LDA predicts that a (100) slab of AlZn₂BaGe (I4mm) (thickness t = 11.1 Å) (remark: doubtful: it includes the strain energy of another functional's geometry) has a surface formation energy of 1.11 J m-2. r2SCAN predicts that a (100) slab of ordered HgS₀.₄Te₀.₆ (I4̄m2) (thickness t = 4.4 Å) (remark: doubtful: the cells may differ in a second way, such as a distortion that only some of them made, so their differences needn't come from the stated change) has a conduction band minimum below the vacuum level of 4.13 eV. vdW-DF2 gives a Bi dopant on a Sn site (Bi_Sn) (next to 1 Ge and 3 Sn) in Sn₅Ge₇ (P3) (1 out of 15) (remark: doubtful: it includes the strain energy of another functional's geometry) an energy of substitution of 0.37 eV. BEEF-vdW predicts that CoFe₆ (R3̄m) has a density of states within about 0.2 eV of the Fermi energy of 0.733 states/eV per atom, a spin polarization near the Fermi level of 27.58 % and a maximum spin magnetic moment on a single atom of 2.504 Bohr magnetons. r2SCAN predicts that neutral interstitial Ge (Geᵢ) in ordered Sn₀.₅Ge₁.₅C (P3m1) (24-atom simulation cell) has a largest displacement magnitude among host-lattice atoms of 0.882 Å. r2SCAN predicts that a (100) slab of NiBi (nickel bismuthide) (Cmcm) (thickness t = 9.2 Å) has a surface formation energy of 0.73 J m-2. LDA gives a two-dimensional crystal of ReTe₂ (rhenium ditelluride) (P1̄) (2-layer slab) a theoretical bandgap of 0.75 eV. PBEsol gives an Ir dopant on a Si site (Ir_Si) (site 2 of 3) in 6H-carborundum (1 out of 24) (remark: doubtful) a net spin magnetization integrated over the cell of 0.500 Bohr magnetons and a maximum spin magnetic moment on a single atom of 0.115 Bohr magnetons. HSE06 gives a (010) slab of Cd₃Se₂Te (Imm2) (thickness t = 19.8 Å) a conduction band minimum below the vacuum level of 4.25 eV. HSEsol gives the (100) surface of Zr3CoSi2 (Pnma) (10.5 Å film) a density of states within about 0.2 eV of the Fermi energy of 0.440 states/eV per atom. PBEsol predicts that Ba8Pt3Pd2 (C2/m) has a density of states within about 0.4 eV of the Fermi energy of 0.524 states/eV per atom. r2SCAN gives As substituting for Te in Cu2HgGeSe2Te2 (C2) (1 in 8) an energy of substitution of 0.48 eV.